ordered Hf0.75Zr0.25N (space group P63/mmc), B at an interstitial site (B_i) | DFT-r2SCAN | net spin moment change of the simulation cell after inserting one boron atom 0.00 Bohr magnetons
YHf3N4 (space group P63/mmc), interstitial B | DFT-r2SCAN | net spin moment change of the simulation cell after inserting one boron atom 0.00 Bohr magnetons
ordered Hf0.5Zr0.5N (space group R-3m), B at an interstitial site (B_i) | DFT-r2SCAN | net spin moment change of the simulation cell after inserting one boron atom 0.00 Bohr magnetons
Hf3C2O (space group C2/m), B at an interstitial site (B_i) | DFT-r2SCAN | net spin moment change of the simulation cell after inserting one boron atom 0.00 Bohr magnetons
LiTaO2 (space group P63/mmc), B at an interstitial site (B_i) | DFT-r2SCAN | net spin moment change of the simulation cell after inserting one boron atom 1 Bohr magnetons
YHfN2 (space group R-3m), B at an interstitial site (B_i) | DFT-r2SCAN | net spin moment change of the simulation cell after inserting one boron atom 0.00 Bohr magnetons
CaPd6Bi (space group P4/mmm), B at an interstitial site (B_i) | revTPSS | net spin moment change of the simulation cell after inserting one boron atom 0.00 Bohr magnetons